Computed values

Formula; Case; Functional; Remark; Fraction of the a-axis ionic permittivity due to the soft mode; Δε_soft/ε_ion along b; Relative weight of the soft mode in the phonon part of the permittivity (E ∥ c)
rutile TiO2 with 4 Ga for Ti and 4 Sb for Ti in 8 formula units; lowest arrangement found, stress-free, space group P-421m, the ideal rutile cell's axes a ≤ b; PBEsol; "the same calculation in r2SCAN+rVV10 missed its lab check; the gap is narrow, which makes responses unsure; undoped rutile TiO2 comes out much too soft"; 0.64; 0.64; 0.16